{"formula": "Rh4SbAs3", "sg": "Pm", "xc": "r2SCAN", "4s orbital population per As atom (occupied states)": 1.6, "EF-referenced center of mass of the occupied As 4s partial DOS [eV]": -12.16, "4p orbital population per As atom (occupied states)": 3.3, "EF-referenced center of mass of the occupied As 4p partial DOS [eV]": -4.78}
{"formula": "CaCuGe2Ni", "sg": "I-4m2", "xc": "r2SCAN", "reflectivity (450 nm) [%]": 45, "reflectivity (550 nm) [%]": 30, "reflectivity (633 nm) [%]": 38, "reflectivity (650 nm) [%]": 44}
{"formula": "SnTi2Zn", "sg": "I4/mmm", "xc": "r2SCAN", "Vzz at the Ti nucleus [×10²¹ V/m²]": 3.46, "titanium electric field gradient (EFG) asymmetry parameter": 0.00, "absolute value of eQV_zz/h at the titanium nucleus [MHz]": 20.7, "highest pure quadrupole resonance frequency of titanium [MHz]": 4.43, "Vzz at the Zn nucleus [×10²¹ V/m²]": -6.56, "zinc electric field gradient (EFG) asymmetry parameter": 0.00}
{"formula": "Ba4CoNi3S8", "sg": "Amm2", "xc": "r2SCAN", "magnetic moment per atom [μ_B/atom]": 0.00}
{"formula": "AsIrS4", "sg": "C2/m", "xc": "r²SCAN+rVV10", "density-of-states mass md* for holes [m_0]": 3.2, "effective density of states in the valence band at room temperature [cm⁻³]": 1.4e+20, "valence-band separation Ev1 − Ev2 [eV]": 0.45}
{"formula": "Ru4Al3B2", "sg": "P4/mmm", "xc": "r2SCAN", "bulk elastic modulus [GPa]": 241}
{"formula": "AuCdSr", "sg": "Pnma", "xc": "r2SCAN", "Drude plasma frequency [eV]": 3.95, "rms Fermi velocity ⟨v_F²⟩^(1/2) [×10⁵ m/s]": 5.53, "product of resistivity and mean free path [×10⁻¹⁶ Ω m²]": 19.3, "min. plasma freq. [eV]": 3.55, "largest principal value of ωp [eV]": 4.38, "resistivity × MFP along the best axis [×10⁻¹⁶ Ω m²]": 15.0}
{"formula": "KNaSe", "sg": "Pnma", "xc": "r²SCAN+rVV10", "electron effective mass along the c axis [m_0]": 0.26, "electron effective mass me* along the a direction [m_0]": 0.27, "electron effective mass along [010] [m_0]": 0.28}